## AlN(10-10), with one OH on each top Al and one H on each top N, after adsorbing 6.5 HF per nm², in-plane supercell area: 0.93 nm2
r2SCAN+rVV10 results
remark: a rebuilt layer, which a real surface needn't reach; the starting surface has a lower form
VBM of the upper half of the slab vs. vacuum: -5.49 eV
LUMO level of the upper half of the slab relative to vacuum: -0.70 eV

## hydroxylated α-Al2O3(0001) (15.3 μ-OH nm⁻²) after adsorbing 5.8 HCl nm⁻², in-plane supercell area: 1.37 nm2
HSE06//r2SCAN+rVV10 results
VBM of the upper half of the slab vs. vacuum: -9.13 eV
LUMO level of the upper half of the slab relative to vacuum: -1.91 eV

## (10-10)-oriented β-Si3N4 whose initially bare surface has lost 2 N and gained 3 O at each of 3.0 sites per nm², in-plane supercell area: 1.32 nm2
HSE06//r2SCAN+rVV10 results
remark: a rebuilt layer, which a real surface needn't reach; this coverage is unstable against its neighbours, or a lower structure was missed
VBM of the upper half of the slab vs. vacuum: -7.67 eV
LUMO level of the upper half of the slab relative to vacuum: -2.84 eV

## Si0.5Ge0.5(100)-(2×1) with one Cl per dimer atom, after substituting F for 3.3 Cl per nm², in-plane supercell area: 1.23 nm2
HSE06//r2SCAN+rVV10 results
remark: one random arrangement of the alloy; r2SCAN+rVV10 missed its lab check on level shifts
VBM of the upper half of the slab vs. vacuum: -6.90 eV
LUMO level of the upper half of the slab relative to vacuum: -5.25 eV

## α-SiO2(0001) (quartz, bare siloxane termination + 3.5 adsorbed HBr per nm²), in-plane supercell area: 1.44 nm2
HSE06//r2SCAN+rVV10 results
remark: a rebuilt layer, which a real surface needn't reach
VBM of the upper half of the slab vs. vacuum: -8.11 eV
LUMO level of the upper half of the slab relative to vacuum: -1.48 eV

## HBr-covered Ge(100), 6.3 molecules/nm² adsorbed on the clean p(2×2) buckled-dimer reconstruction, in-plane supercell area: 1.28 nm2
r2SCAN+rVV10 results
remark: a rebuilt layer, which a real surface needn't reach; this method missed its lab check on level shifts
VBM of the upper half of the slab vs. vacuum: -6.02 eV
LUMO level of the upper half of the slab relative to vacuum: -4.55 eV

## HF/a-InGaZnO4 (coverage 1.7 nm⁻², clean starting surface), in-plane supercell area: 1.16 nm2
HSE06//r2SCAN+rVV10 results
remark: a rebuilt layer, which a real surface needn't reach; one patch of a glass that a learned potential made
VBM of the upper half of the slab vs. vacuum: -7.58 eV
LUMO level of the upper half of the slab relative to vacuum: -4.45 eV

## HF/β-Ga2O3(010) (reconstructed, initially bare, HF coverage 5.1 nm⁻²), in-plane supercell area: 1.37 nm2
r2SCAN+rVV10 results
remark: a rebuilt layer, which a real surface needn't reach
VBM of the upper half of the slab vs. vacuum: -8.40 eV
LUMO level of the upper half of the slab relative to vacuum: -4.24 eV

## GaN (0001) face bearing H2O on one in four first-layer Ga atoms and OH on all the others, in-plane supercell area: 1.05 nm2
r2SCAN+rVV10 results
remark: the polar slab has an unscreened field
VBM of the upper half of the slab vs. vacuum: -6.54 eV
LUMO level of the upper half of the slab relative to vacuum: -3.06 eV

## 4H-SiC(0001), with one H on each top Si atom, after adsorbing 6.1 H per nm², in-plane supercell area: 0.98 nm2
r2SCAN+rVV10 results
remark: a rebuilt layer, which a real surface needn't reach; on the hexagonally stacked one of this polytype's two terraces; this method missed its lab check on level shifts
VBM of the upper half of the slab vs. vacuum: -6.04 eV
LUMO level of the upper half of the slab relative to vacuum: -3.08 eV

## HfO2 (amorphous, initially bare) after O → S substitution at 5.0 nm⁻², in-plane supercell area: 1.20 nm2
r2SCAN+rVV10 results
remark: a rebuilt layer, which a real surface needn't reach; one patch of a glass that a learned potential made
VBM of the upper half of the slab vs. vacuum: -7.12 eV
LUMO level of the upper half of the slab relative to vacuum: -3.76 eV

## initially bare anatase TiO2(101), after replacing 0.9 O per nm² by S, in-plane supercell area: 1.16 nm2
r2SCAN+rVV10 results
VBM of the upper half of the slab vs. vacuum: -6.89 eV
LUMO level of the upper half of the slab relative to vacuum: -5.17 eV

## surface-fluorinated wurtzite ZnO(0001) bearing 5.6 × 10¹⁴ bridging F/cm², after adsorption of 3.7 × 10¹⁴ HF molecules/cm², in-plane supercell area: 1.08 nm2
r2SCAN+rVV10 results
remark: a rebuilt layer, which a real surface needn't reach; the polar slab has an unscreened field
VBM of the upper half of the slab vs. vacuum: -5.84 eV
LUMO level of the upper half of the slab relative to vacuum: -4.15 eV

## initially bare bixbyite In2O3(111), after replacing 10.1 O per nm² by S, in-plane supercell area: 1.78 nm2
r2SCAN+rVV10 results
remark: a rebuilt layer, which a real surface needn't reach
VBM of the upper half of the slab vs. vacuum: -6.71 eV
LUMO level of the upper half of the slab relative to vacuum: -4.61 eV

## otherwise bare Y2O3(111) slab in the bixbyite structure carrying 3.1 adsorbed HCl per nm², in-plane supercell area: 1.94 nm2
r2SCAN+rVV10 results
remark: a rebuilt layer, which a real surface needn't reach
VBM of the upper half of the slab vs. vacuum: -6.29 eV
LUMO level of the upper half of the slab relative to vacuum: -1.74 eV

## initially clean MgO(100) with 5.7 adsorbed HF molecules per nm², in-plane supercell area: 1.41 nm2
r2SCAN+rVV10 results
remark: a rebuilt layer, which a real surface needn't reach
VBM of the upper half of the slab vs. vacuum: -5.04 eV
LUMO level of the upper half of the slab relative to vacuum: -0.82 eV

## initially bare InP(110), after adsorbing 1.4 Cl per nm², 1.47 nm² cell
HSE06//r2SCAN+rVV10 results
remark: r2SCAN+rVV10 missed its lab check on level shifts
VBM of the upper half of the slab vs. vacuum: -6.04 eV
LUMO level of the upper half of the slab relative to vacuum: -4.20 eV

## fluorinated rutile SnO2(110), with 4.7 terminal F and 4.7 bridging F per nm², after adsorbing 3.1 HF per nm², 1.29 nm² cell
r2SCAN+rVV10 results
remark: a rebuilt layer, which a real surface needn't reach; sensitive to the slab's thickness
VBM of the upper half of the slab vs. vacuum: -9.70 eV
LUMO level of the upper half of the slab relative to vacuum: -7.69 eV

## bare alpha-MoO3(010), in-plane supercell area: 1.29 nm2
r2SCAN+rVV10 results
remark: the slab may be too thin
VBM of the upper half of the slab vs. vacuum: -8.90 eV
LUMO level of the upper half of the slab relative to vacuum: -6.58 eV

## Si(110):H (one H per top Si atom) after 9.6 nm⁻² of the H is displaced by Br, in-plane supercell area: 1.25 nm2
HSE06//r2SCAN+rVV10 results
remark: a rebuilt layer, which a real surface needn't reach; r2SCAN+rVV10 missed its lab check on level shifts
VBM of the upper half of the slab vs. vacuum: -6.10 eV
LUMO level of the upper half of the slab relative to vacuum: -4.56 eV

## bare GaAs(110) surface, in-plane supercell area: 1.35 nm2
HSE06//r2SCAN+rVV10 results
VBM of the upper half of the slab vs. vacuum: -5.33 eV
LUMO level of the upper half of the slab relative to vacuum: -3.91 eV